Simulation summary

r2SCAN run on ScAl7N8 [Cm], Zn on Al's site, an ordered alloy, on the 2a site with 4 N neighbours at a mean 1.91 Å finished: nearest-neighbor Zn-N distance (charge state 0) = 1.99 angstrom, Zn off-site displacement, q = 0 = 0.12 angstrom
HSE06 run on Al7BN8 [Cm], zinc on the aluminum site, chemically ordered alloy, 4b site, 4 N neighbors, mean bond length 1.90 Å finished: nearest-neighbor Zn-N distance (charge state +3) = 1.84 angstrom, Zn off-site displacement, q = +3 = 0.33 angstrom, nearest-neighbor Zn-N distance (charge state +2) = 1.87 angstrom, Zn off-site displacement, q = +2 = 0.27 angstrom, nearest-neighbor Zn-N distance (charge state -1) = 1.98 angstrom, Zn off-site displacement, q = -1 = 0.03 angstrom
DD-RSH-CAM run on anosovite-type Ta3N5, zinc on the tantalum site, 8f site, 6-fold N coordination, ⟨d⟩ = 2.09 Å (remark: this charge state isn't settled) finished: nearest-neighbor Zn-N distance (charge state +1) = 1.97 angstrom, Zn off-site displacement, q = +1 = 0.26 angstrom, nearest-neighbor Zn-N distance (charge state 0) = 1.98 angstrom, Zn off-site displacement, q = 0 = 0.23 angstrom, nearest-neighbor Zn-N distance (charge state -3) = 1.98 angstrom, Zn off-site displacement, q = -3 = 0.10 angstrom
r2SCAN run on Al7InN8 [Cm], zinc on the indium site, ordered alloy finished: nearest-neighbor Zn-N distance (charge state 0) = 1.96 angstrom, Zn off-site displacement, q = 0 = 0.08 angstrom, nearest-neighbor Zn-N distance (charge state -1) = 2.01 angstrom, Zn off-site displacement, q = -1 = 0.01 angstrom
HSE06 run on hexagonal BN, zinc in an interstitial position finished: nearest-neighbor Zn-N distance (charge state +2) = 2.21 angstrom, nearest-neighbor Zn-N distance (charge state +1) = 2.44 angstrom, nearest-neighbor Zn-B distance (charge state 0) = 2.49 angstrom, nearest-neighbor Zn-B distance (charge state -1) = 2.05 angstrom